Simulation summary

Rb2Li2SiO4 (space group C2/m) / optB88-vdW / mean atomic volume: 12.1 Å^3/atom
Sr4Ag3AuP2Sb2 (space group Imm2) / PBEsol / DOS within ~0.4 eV of EF: 0.165 states/eV per atom / G_Hill: 32.49 GPa / VRH Young's modulus: 81.71 GPa / maximum phonon frequency at Γ (simulation cell): 236.8 cm-1 / energy relative to the composition-weighted average of Sr2Ag2PSb and Sr2Au2PSb in their P-6m2 forms: 2.331 meV per atom / isotropic Poisson ratio (VRH): 0.257
RbClF6 (space group R-3m), constrained to the RbBrF6 lattice / r2SCAN / mean nearest-neighbor separation: 1.951 Å / avg. NN distance at the Cl site (6 neighbors): 1.797 Å
YGaGe2 (space group P4/mmm) / MACE-MPA-0 (machine-learned potential) / G_Hill: 22.19 GPa / VRH Young's modulus: 60.27 GPa / second-order elastic constant C11: 92.36 GPa / second-order elastic constant C12: 68.50 GPa / second-order elastic constant C13: 56.66 GPa / second-order elastic constant C33: 91.58 GPa
Ti3MoSi2 (space group P-3m1) / PBEsol / DOS within ~0.2 eV of EF: 0.740 states/eV per atom / G_Hill: 53.13 GPa / VRH Young's modulus: 144.7 GPa / second-order elastic constant C11: 252.7 GPa / second-order elastic constant C12: 186.0 GPa / second-order elastic constant C13: 85.88 GPa
Nb10SnPb (space group C2/m) / optB86b-vdW (remark: doubtful: it includes the strain energy of another functional's geometry) / formation enthalpy: -0.02 eV per atom
B2 VRu (space group Pm-3m), +1.5% biaxial strain in the (110) plane / TM / DOS within ~0.2 eV of EF: 1.653 states/eV per atom / average vF: 2.909 10⁵ m/s / energy relative to the unstrained structure: 9.002 meV per atom / average in-plane stress (tensile positive): 5.605 GPa
CsRbPb2STe2 (space group Cm) / PET-MAD-S 1.6 (machine-learned potential) / mean atomic volume: 42.8 Å^3/atom